Zn impurity at the (11-21) symmetric tilt boundary with [1-100] tilt axis in hexagonal close-packed Ru (most stable site, solute coverage of 1 atom per 0.84 nm²) was studied in r2SCAN, where its smallest Zn-Ru spacing around the Zn solute equals 2.54 Å, its Bader partial charge of the Zn impurity atom equals 0.30 e and its Voronoi volume V_V of solute Zn equals 13.9 Å³.